Co2Hf3Ge4 in C2/m, Ga substituting for Ge (3-fold site), 1 in 16
functional: DFT (r2SCAN)
remark: doubtful: the cells may be in different spin or electronic states, so their differences needn't come from the stated change
substitutional energy: -0.61 eV

Sc<sub>4</sub>Co in I4/m, No. 87
functional: DFT-PBEsol
heat of formation: -0.14 eV per atom

BeHgPb2S4 in P-42m
functional: DFT (r2SCAN)
hole eff. mass (directional harmonic avg.): 0.540 mₑ
optical transition energy (median): 4.315 eV

ScNb<sub>2</sub>B<sub>4</sub> in Immm, No. 71
functional: hybrid DFT (HSE06)
remark: doubtful: it includes the strain energy of another functional's geometry
heat of formation: -0.92 eV per atom

Sc<sub>2</sub>Ni<sub>3</sub>Si in P6<sub>3</sub>/mmc, No. 194, (10-10)-oriented surface, d<sub>slab</sub> = 12.8 Å
functional: DFT (r2SCAN)
average nearest-neighbour interatomic distance: 2.492 angstrom
z<sub>max</sub> − z<sub>min</sub> of the slab's atomic positions: 11.61 angstrom
shortest interatomic contact: 2.300 angstrom

CrPd2Au6 in C2/m, (010) surface, 6.0 Å film
functional: DFT (r2SCAN)
remark: not the ground state
calculated energy band gap: 0.00 eV

LaNiSiN in P4/nmm, No. 129, neutral Si antisite on the Ni site, 32-atom simulation cell
functional: DFT-PBEsol
DOS within ~0.4 eV of E<sub>F</sub>: 0.363 states/eV per atom

CoPt<sub>2</sub>Cu in R3m, No. 160
functional: AM05
DOS within ~0.2 eV of E<sub>F</sub>: 0.862 states/eV per atom
Fermi-surface average of v<sub>F</sub>: 4.026 10⁵ m/s
spin polarization near E<sub>F</sub>: -51.64 %
highest spin moment of any atom: 1.839 μ_B

InAlO<sub>3</sub> in R3, No. 146, neutral Al vacancy (site 1 of 2), 40-atom simulation cell
functional: DFT (r2SCAN)
calculated widest DOS gap near the Fermi level E<sub>F</sub>: 2.454 eV
calculated highest occupied to lowest unoccupied eigenvalue gap: 0.108 eV

KBaVF6 in P3m1, neutral F vacancy (site 1 of 2), 27-atom cell
functional: optB88-vdW
net spin magnetisation per cell: 7 μ_B
highest spin moment of any atom: 2.254 μ_B

NpPd<sub>3</sub> in Pm-3m, No. 221, neutral Pd vacancy, 32-atom simulation cell, Pd-rich chemical potentials
functional: DFT-PBEsol
defect formation enthalpy ΔH<sub>f</sub>: 1.85 eV

Pt<sub>6</sub>AgSn in P4/mmm, No. 123, Li dopant on an Ag site, sublattice concentration 1/4
functional: DFT (r2SCAN)
substitutional energy: -1.71 eV

HfZr<sub>4</sub>MoN<sub>6</sub> in P3m1, No. 156, Pb dopant on a Zr site (site 1 of 4), sublattice concentration 1/16
functional: PBEsol+DMFT
largest screened d-shell local moment in the paramagnetic phase: 0.195 μ_B
largest instantaneous d-shell moment m<sub>inst</sub>: 1.701 μ_B

NbO in Pm-3m, No. 221, Co dopant on a Nb site, sublattice concentration 1/12
functional: DFT (r2SCAN)
DOS within ~0.4 eV of E<sub>F</sub>: 0.367 states/eV per atom
spin polarization near E<sub>F</sub>: 6.18 %
net spin magnetisation per cell: 2.052 μ_B
highest spin moment of any atom: 1.908 μ_B

CdHgZnS3 in P1, neutral Hg-on-S antisite (site 1 of 4), 24-atom cell, from the pure elements
functional: rev-vdW-DF2
defect formation enthalpy ΔH<sub>f</sub>: 2.15 eV

NbW<sub>2</sub>Mo<sub>4</sub> in Fmmm, No. 69, (1 1 0)-oriented surface, d<sub>slab</sub> = 3.9 Å
functional: hybrid DFT (HSE06)
DOS within ~0.2 eV of E<sub>F</sub>: 0.638 states/eV per atom

ZrMn2B2 in I4/mmm, (100) surface, 11.8 Å film
functional: DFT (r2SCAN)
E<sub>surf</sub>: 2.42 J m⁻²

Mg<sub>3</sub>Ta<sub>2</sub>TiOs<sub>6</sub> in Cmmm, No. 65
functional: DFT-PBEsol
longitudinal sound speed in the polycrystalline material: 4.735 km/s
speed of sound (shear waves, polycrystal): 2.568 km/s
elastic-constant Debye temperature T<sub>D</sub>: 345.3 K

FeZn in P4/mmm, No. 123, (1 1 0)-oriented surface, d<sub>slab</sub> = 5.4 Å
functional: DFT (r2SCAN)
work function Φ: 4.40 eV

K2LiGaAs2 in Cmce, Pb substituting for Ga, 1 in 4
functional: vdW-DF2
remark: doubtful: the moment doesn't fit the electron count, so bands are partly filled on this k-mesh
calculated highest occupied to lowest unoccupied eigenvalue gap: 0.000 eV

Ca2HfThBr12 in Pmm2, neutral Br vacancy (site 3 of 8), 32-atom cell
functional: HSE03
calculated widest DOS gap near the Fermi level E<sub>F</sub>: 1.497 eV
calculated highest occupied to lowest unoccupied eigenvalue gap: 0.486 eV
net spin magnetisation per cell: 1 μ_B
highest spin moment of any atom: 0.247 μ_B

Sc<sub>2</sub>GaAl<sub>5</sub>N<sub>8</sub> in Cm, No. 8, neutral Ga interstitial, 32-atom simulation cell
functional: hybrid DFT (HSE06)
calculated widest DOS gap near the Fermi level E<sub>F</sub>: 2.287 eV
calculated highest occupied to lowest unoccupied eigenvalue gap: 0.000 eV

AgH<sub>3</sub>NBr in P2<sub>1</sub>/m, No. 11, Hg dopant on an Ag site, sublattice concentration 1/8
functional: DFT (LDA)
net spin magnetisation per cell: 0.927 μ_B
highest spin moment of any atom: 0.314 μ_B

YRh2Sn in I4/mmm, (100) surface, 8.9 Å film
functional: DFT (r2SCAN)
work function Φ: 3.58 eV

PbAl2ZrO6 in P-3m1
functional: r²SCAN+rVV10
volume: 12.1 Å³/atom

Nb<sub>2</sub>Al in I4/mcm, No. 140
functional: r²SCAN+SOC
DOS within ~0.4 eV of E<sub>F</sub>: 0.670 states/eV per atom

Hf<sub>4</sub>Al<sub>2</sub>S in P-1, No. 2
functional: DFT (r2SCAN)
unit-cell parameter a: 3.447 angstrom
b-axis lattice constant: 6.063 angstrom
c lattice constant: 6.996 angstrom
ρ<sub>calc</sub>: 9.931 g/cm3
average nearest-neighbour interatomic distance: 2.498 angstrom
avg. NN distance (Al): 2.539 angstrom

Zn<sub>3</sub>Cd<sub>5</sub>S<sub>8</sub> in Cm, No. 8
functional: MACE-MPA-0 (machine-learned potential)
volume: 23.8 Å³/atom

Hf<sub>2</sub>IrGa<sub>3</sub> in R-3m, No. 166
functional: PET-OMat-S (machine-learned potential)
volume: 16.8 Å³/atom

Ba<sub>2</sub>Nb<sub>5</sub>O<sub>9</sub> in P4/mmm, No. 123, Na dopant on a Ba site, sublattice concentration 1/4
functional: r²SCAN+SOC
substitutional energy: 2.22 eV

Gd2O3, (11-20) film, about 7 Å thick, with Ga for the outermost Gd
functional: HISS
ionization potential: 8.06 eV

Cd<sub>2</sub>Hg<sub>3</sub>S<sub>3</sub>Se<sub>2</sub> in Imm2, No. 44, Sb dopant on a Se site (site 2 of 2), sublattice concentration 1/6
functional: DFT (LDA)
remark: doubtful
net spin magnetisation per cell: 0.000 μ_B
highest spin moment of any atom: 0.000 μ_B